Computed values

| crystal | space group | case | functional | remark | result |
|---|---|---|---|---|---|
| atomic chlorine adsorbed on CoAl(110) exposing both Al and Co atoms | - | - | rev-vdW-DF2 | this method missed its lab check | E_ad (negative = bound) -3.82 eV; formation energy relative to HCl(g) and H2(g) -1.54 eV |
| gaseous Ga(allyl)Me | - | name: (allyl)(methyl)gallium | r²SCAN-D4//ωB97X-D3(BJ) | not checked against measurements | vertical ionization energy 6.91 eV; adiabatic ionization energy 6.03 eV; vertical electron affinity EA_v 0.81 eV; EA (adiabatic) 1.25 eV; vertical electron detachment energy of the anion 1.52 eV |
| clean TiN(100) surface | - | MoCl5 adsorbed on a full inhibitor layer of hexafluoroacetylacetone (enol) (bound by Hhfac → C5HO2F6* + ½ H2; 2.8 per nm²), less one molecule per cell,, surface cell area 1.78 nm² | transition-state theory on rev-vdW-DF2//r²SCAN+rVV10 | not checked against measurements; its electronic state is in doubt; with estimated vibrations | Arrhenius activation energy E_a,des for desorption of the intact molecule, T = 400 °C 3.75 eV; log10 of the first-order rate constant for molecular desorption in s⁻¹ at 250 °C -16.9; log10 of the first-order rate constant for molecular desorption in s⁻¹ at 400 °C -8.8; log10 of the first-order rate constant for molecular desorption in s⁻¹ at 550 °C -3.7 |
| Cd3In | Pm-3m | structure optimized with r2SCAN | r2SCAN | the lattice has imaginary phonons at 295 K in one or more functionals | ρλ at constant λ 8.59 ×10⁻¹⁶ Ω m² |
| hydroxylated monoclinic ZrO2(-111), with 4.5 bridging OH per nm² | - | MoO2Cl2 adsorbed, 1.33 nm² cell | transition-state theory on ωB97M-V//r²SCAN+rVV10 | not checked against measurements; includes a rearrangement of the surface | Arrhenius activation energy E_a,des for desorption of the intact molecule, T = 250 °C 2.59 eV; log10 of the first-order rate constant for molecular desorption in s⁻¹ at 150 °C -12.9; log10 of the first-order rate constant for molecular desorption in s⁻¹ at 250 °C -6.9; log10 of the first-order rate constant for molecular desorption in s⁻¹ at 350 °C -3.0; log10 of the first-order rate constant for molecular desorption in s⁻¹ at 450 °C -0.1 |
| F2 adsorbed on the hydroxylated (110) surface of rutile SnO2 carrying 4.7 terminal and 4.7 bridging OH per nm² | - | intact molecule, surface coverage 0.78 nm^-2 | r²SCAN+rVV10 | at best metastable, as a reacted form is lower in r2SCAN+rVV10 | slab deformation energy 0.06 eV; deformation energy of the adsorbate 0.15 eV; adsorbate-surface interaction energy E_int at the adsorbed geometry -0.52 eV; E_ads,nl (nonlocal dispersion part of the adsorption energy) -0.10 eV; ΔZPE_ads 0.02 eV; highest harmonic wavenumber of the adsorbate 671 cm⁻¹ |
| third transition state in the aqueous cleavage of the Si-O bond of Si(OSiH3)2F-OSiH3 (a cluster model of SiO2) by HF with H3O⁺ | - | 3 further explicit waters, etchant at 1 mol/L, its parts already together, associative path; at this point: Si-O breaks | B3LYP-D4/C-PCM | - | Si-O bond distance (bond to the leaving group) 2.279 Å; magnitude of the imaginary frequency ν‡ 151 cm⁻¹ |
| bare tungsten(110) | - | reaction Hf(MeCp)2Me(OMe) → C14H19HfO* + H* (by C-H scission; Hf(MeCp)2Me(OMe) = methoxo(methyl)bis(methylcyclopentadienyl)hafnium) at a full inhibitor layer of ethanol (bound by EtOH → C2H5O* + ½ H2; 6.7 per nm²), A = 1.48 nm², P = 10 Pa | transition-state theory on optB88-vdW//r²SCAN+rVV10 | not checked against measurements; a product has no bond to the surface, and might desorb; an unconfirmed saddle; its electronic state is in doubt; the inhibitors move aside, over an unknown barrier; with estimated vibrations | decadic logarithm of the reverse reaction rate constant, k in s⁻¹, at 250 °C -1.1 |
| low-density non-crystalline InGaZnO4 (mass density 4.75 g/cm³) | - | Zn atom (bonded to 4 O; 2.76 Å from the defect) at interstitial H (charge +1; as a hydroxyl; nearest metals Zn at 2.4 Å, In at 2.5 Å, Zn at 2.8 Å, Zn at 2.9 Å and Ga at 3.2 Å) | HSE06 on r²SCAN geometries | such values missed their lab check; a learned potential made the glass; includes a lasting rearrangement of the glass | ⁶⁷Zn NMR quadrupolar coupling parameter C_Q 24.0 MHz |
| Al3Sc | Pm-3m | free-standing 0.71 nm thick (111) film, 3-atomic-layer slab, ordered Cl adsorption on the top side at a coverage of 3.5 × 10¹⁴ atoms/cm², conduction along [10-1] at 300 K | RPBE on rescaled r²SCAN geometries | not checked against measurements | width-normalized ballistic conductance 2.72 G₀/nm; Sharvin conductance per unit area 0.294 ×10¹⁵ S/m²; bulk-normalized ballistic conductance per area 0.524; conductivity normalised by its bulk value at the same constant τ 0.254; ballistic conductance relative to the clean film along the same crystal direction 0.841 |
| alpha-quartz SiO2 | P3221 | As on Si's site next to a vacancy of O, net spin 1 μB at charge 0 and 0 μB at charge -1 | DD-r²SCAN | such values missed their lab check | PL band width W(0 K) for electron capture by the 0 state 0.59 eV; PL band width W(0 K) for hole capture by the -1 state 0.60 eV |
| a-InGaZnO (In:Ga:Zn = 1:3:6) | - | Ga atom (bonded to 4 O; 2.91 Å from the defect) at an O vacancy holding two H (charge +2; as one H on metal and a hydroxyl; the missing O was bonded to 1 In, 1 Ga and 2 Zn; nearest metals Ga at 1.9 Å, Zn at 2.0 Å, Zn at 2.2 Å, In at 3.1 Å and Ga at 3.5 Å) | r2SCAN | not checked against measurements; a learned potential made the glass; without the cell's charged background, about 0.2 eV higher per unit of positive charge; with the core hole its sign may differ | initial-state Ga 1s binding energy relative to the average for gallium in the defect-free film -0.07 eV; initial-state ΔBE(Ga 1s) vs. the same atom without the defect 0.11 eV |